{"formula": "Sn2Pd", "sg": "Fm-3m", "case": "neutral vacancy on the Sn sublattice, 24 atoms/cell", "xc": "optB88-vdW", "density of states within about 0.4 eV of the Fermi level [states/eV per atom]": 0.437}
{"formula": "TiMn2Pt", "sg": "P4/mmm", "case": "neutral H interstitial, 32-atom cell", "xc": "DFT (PBEsol)", "density of states within about 0.4 eV of the Fermi level [states/eV per atom]": 1.062, "net spin moment of the cell [μB]": 0.013, "largest spin moment on one atom [μB]": 2.813}
{"formula": "FeCa4O5", "sg": "I4/m", "case": "(100) face, 11.0 Å thin film", "xc": "HSE06 hybrid DFT", "electron affinity [eV]": 1.0}
{"formula": "MgGa2", "case": "(0001) film, about 10 Å thick, with In for the outermost Ga", "xc": "DFT (PBEsol)", "mean distance to the nearest neighbour [Å]": 2.767, "height between the outermost atoms [Å]": 10.42, "distance from a replaced site to the nearest atom of the rest of the film [Å]": 3.075}
{"formula": "caesium bromide", "sg": "P63/mmc", "case": "(10-10) face, 12.9 Å thin film", "xc": "WC", "remark": "doubtful: it includes the strain energy of another functional's geometry", "surface energy [J/m2]": 0.1}
{"formula": "InZnScY", "sg": "F-43m", "case": "neutral vacancy on the In sublattice, 32 atoms/cell", "xc": "r2SCAN meta-GGA", "density of states within about 0.4 eV of the Fermi level [states/eV per atom]": 0.734}
{"formula": "Al3Ga4N5P2", "sg": "Cm", "case": "Ge atom occupying a Ga lattice site (site 3 of 4), sublattice concentration 1/8", "xc": "PET-OMat-S (machine-learned potential)", "substitution energy [eV]": 1.5}
{"formula": "GaMo4GeC2", "sg": "P-6m2", "xc": "HSE06 hybrid DFT", "density of states within about 0.2 eV of the Fermi level [states/eV per atom]": 0.406}
{"formula": "YHOSe", "sg": "P21/m", "case": "(110) surface, 12.5 Å film", "xc": "DFT (PBEsol)", "electron affinity [eV]": 1.9}
{"formula": "Fe4Ni3", "sg": "R3m", "case": "(11-20) surface, 3.7 Å film", "xc": "PET-OMat-S (machine-learned potential)", "surface energy [J/m2]": 2.3}
{"formula": "Cs2NiPo2", "sg": "Immm", "xc": "DFT (PBEsol)", "volume [Å³/atom]": 38}
{"formula": "InAsO4", "sg": "I41/amd", "case": "(110) surface, 9.7 Å film", "xc": "r2SCAN meta-GGA", "electron affinity [eV]": 5.8}